Computed values

amorphous InGaZnO4 generated with a cooling rate of 3 K/ps, In atom (with a share of the trapped electrons; neighbours O at 2.14, 2.18 and 2.29 Å; nearest metal In at 2.84 Å; 3.81 Å from the defect) at an O vacancy holding one H (charge -1; as H on metal; the missing O was bonded to 1 In, 1 Ga and 2 Zn; nearest metals Zn at 1.6 Å, Zn at 1.9 Å, Ga at 2.2 Å, In at 2.6 Å and Ga at 3.0 Å) by r²SCAN (remark: a learned potential made the glass; metals trap two of the electrons, and in HSE06 such forms are almost never as stable as charge +1) => number of s electrons gained within the atom's sphere on introducing the defect 0.19
amorphous SiO2 with 4.1 OH per nm², reaction O-H* + Ru(cymene)(chd) → O-Ru(cymene)(chd·H)* (Ru(cymene)(chd) = (1,3-cyclohexadiene)(p-cymene)ruthenium) at a full inhibitor layer of acetic acid (bound by AcOH + OH* → C2H3O2* + H2O; 3.4 per nm²), less one molecule per cell,, 1.45 nm² cell by r²SCAN+rVV10 (remark: an unconfirmed saddle; one patch of a glass that a learned potential made; the slab has a lower form) => length of the reacting H–C bond in the transition-state structure 1.35 Å, length of the reacting Ru–O bond in the transition-state structure 3.20 Å, length of the reacting O–H bond in the transition-state structure 1.42 Å, length of the reacting Ru–C bond in the transition-state structure 2.28 Å
one adsorbed Mo atom at a close-packed step edge of Mo(110) by RPBE => energy at the lower step edge relative to the terrace -0.465 eV
phenol adsorbed on Si(100)-(2×1), with one Cl on each dimer atom, not dissociated, surface concentration 0.85E14 cm-2 by r²SCAN+rVV10 => sum of the net atomic Bader charges over the adsorbate 0.02 e, shift in the local vacuum level above the surface upon adsorption 0.04 eV
Ru in P63/mmc, free-standing 0.7 nm thick (10-10) film, 6 atomic layers, both faces Ru-terminated and cut 0.78 Å above the next layer, 300 K, current along [0001] by RPBE on rescaled r²SCAN geometries (remark: not checked against measurements; functionals differ widely on its moments) => ballistic conductance per unit width at E − EF = -0.2 eV 11.6 G₀/nm, ballistic conductance per unit width at E − EF = -0.1 eV 11.9 G₀/nm, ballistic conductance per unit width at E − EF = +0.1 eV 10.3 G₀/nm, ballistic conductance per unit width at E − EF = +0.2 eV 9.76 G₀/nm
isolated neutral Sb–Ir atom pair, lowest-energy electronic solution found, head-on encounter, energy as ECM by scalar-relativistic PBE0 (remark: not checked against measurements) => classical turning point at 1000 eV 0.756 Å, classical turning point at 3000 eV 0.557 Å
the gas-phase ion-pair formation e⁻ + CF3CH2CH3 → CF3CH2⁻ + CH3⁺ + e⁻, parent molecule: 1,1,1-trifluoropropane by r²SCAN-D4//ωB97X-D3(BJ) (remark: not checked against measurements) => thermodynamic threshold energy at 0 K 12.45 eV
gas-phase dissociation Zn(NHMe) → Zn + NHMe by PBE0-D3(BJ)//ωB97X-D3(BJ) (remark: not checked against measurements) => bond strength (BDE, 0 K) 0.65 eV
amorphous Al2O3 with 7.2 OH groups/nm², surface O atom (bonded to Al, and to Ta of the adsorbate; level with the adsorbate-free surface's top heavy atom) beside intact adsorbed TaCl5, adsorption density 0.90 nm⁻² by PBEsol ΔSCF on r²SCAN+rVV10 geometries (remark: its lab check passed, but had no case like this; one small patch, and a learned potential made the glass; the surface is metastable, as it has a lower form; a bond of the surface opens) => O 1s core ionization energy (relative to the vacuum level of the surface with no adsorbate, calibrated using one experimental peak) 535.35 eV, O 1s binding energy shift relative to the substrate peak -0.69 eV
Ge in Fd-3m, Ge primary knock-on atom (PKA), individual trajectory, 144-atom cell, T = 0 K, struck atom bound to 4 Ge atoms and given 32.6 eV of kinetic energy, directed about 3° from [110] and 37° from the direction of a bonding partner, Ge atom 4.0 Å forward along the recoil axis at a lateral offset of 0.2 Å by r²SCAN molecular dynamics => time to peak potential energy 197.8 fs, distance of the primary knock-on atom (PKA) from its initial position when the potential energy is highest 5.70 Å, minimum Ge–Ge distance reached in the cell 1.77 Å
β-Si3N4(0001) functionalized with NH2 at 6.0/nm² and NH at 6.0/nm², band of the symmetric C-H stretch of CH3 bonded to N (mixed with the C-H stretch of CH2 bonded to C and N; one mode per cell) at the reacting site after the step N-H* + Hf(NEtMe)4 → N-Hf(NEtMe)3* + HNEtMe, in-plane cell area of 1.5 nm² by r²SCAN+rVV10 (remark: such values missed their lab check in r2SCAN+rVV10; the product may have lower forms) => harmonic vibrational frequency 2920 1/cm, ν_anh (Morse estimate) 2780 1/cm, ν̃_harm with H replaced by ²H 2098 1/cm
ZrO2 in the tetragonal P42/nmc structure with Sr replacing 3.12% of the cations, charge-balanced by vacancies on 1.56% of the O sites, -1% biaxial strain relative to the polar phase's (111) plane, lowest-energy orientation for this phase, one Zr31SrO63 SQS cell by r²SCAN+rVV10 (remark: not checked against measurements) => average high-frequency dielectric constant ε∞ 5.04
bare (10-10) facet of hexagonal wurtzite ZnO, C atom (in C3H9Si; bonded to 3 H and Si; one of 3 alike) of the adsorbed product of the step SiMe3(NMe2) → SiMe3* + NMe2*, adsorption density 0.75 nm⁻² by r²SCAN on r²SCAN+rVV10 geometries (remark: the product may have lower forms) => ground-state QTAIM charge of C -0.74 e, Q_Bader of C (final state, incl. core-hole charge) -1.44 e, Bader electron gain ΔN of the adsorbate in response to core ionization (overestimates the transferred charge) 0.14, peak-to-peak variation of the initial-state carbon 1s shift among like atoms 0.15 eV